First-principles data

1. dried a-SiO2 with strained, exposed Si atoms and 1.4 free OH groups per nm², surface O atom (bonded to H and Si, and to Hf of the adsorbate; 0.3 Å below the adsorbate-free surface's top heavy atom) beside intact adsorbed HfBr4, 0.69 nm⁻² coverage: r2SCAN on r2SCAN+rVV10 geometries (remark: one small patch, and a learned potential made the glass; the surface is metastable, as it has a lower form; at best metastable, as a reacted form is lower) ground-state Bader charge of O -1.47 e, atoms-in-molecules (AIM) charge on O with the core vacancy present and its charge counted -1.07 e
2. monoclinic HfO2 [P21/c], interstitial F next to interstitial F, charge -2: r²SCAN ⟨q_Bader⟩ over 2 O atoms at 5.3 Å from the defect centre -1.27 e